Computed values

According to r2SCAN, MnPb8O (space group C2/m) has a largest atomic moment of 3.84 μB, a magnetisation of 0.00 T, a size of the spin polarisation at Fermi level of 0.0 % and a lead of parallel spins over the best other order of -118 meV per magnetic atom.
At the r2SCAN level, GaIrNpRhSi (space group P4/nmm, #129) shows a largest atomic moment of 3.58 μB, a magnetisation of 0.00 T, a size of the spin polarisation at Fermi level of 0.0 % and a lead of parallel spins over the best other order of -13 meV per magnetic atom.
According to r2SCAN, NaCuMnS2 (sodium copper manganese sulfide) (space group P3m1, #156) has a largest atomic moment of 4.04 μB, a magnetisation of 0.00 T and a lead of parallel spins over the best other order of -115 meV per magnetic atom.
According to HSE06, BFeMnO4 (space group Pnma, #62) has a largest atomic moment of 4.17 μB, a magnetisation of 0.00 T and a lead of parallel spins over the best other order of -99 meV per magnetic atom.
At the PBE level, Cs5MnS4 (cesium manganese sulfide) (space group I-4, #82) shows a largest atomic moment of 3.28 μB, a magnetisation of 0.12 T and a lead of parallel spins over the best other order of 0.0 meV per magnetic atom.
According to r2SCAN, CoSe (cobalt selenide) (space group R3m, #160) has a largest atomic moment of 1.39 μB, a magnetisation of 0.08 T, a size of the spin polarisation at Fermi level of 8 % and a lead of parallel spins over the best other order of -19.9 meV per magnetic atom.
According to PBE+U, Ac2NiMnO6 (actinium nickel manganese oxide) (space group R-3, #148) has a largest atomic moment of 2.86 μB, a magnetisation of 0.46 T and a lead of parallel spins over the best other order of 37 meV per magnetic atom.
At the r2SCAN level, TlCu3Ga4O12 (thallium copper gallium oxide) (space group C2/m, #12) shows a largest atomic moment of 0.99 μB, a magnetisation of 0.00 T and a lead of parallel spins over the best other order of -9 meV per magnetic atom.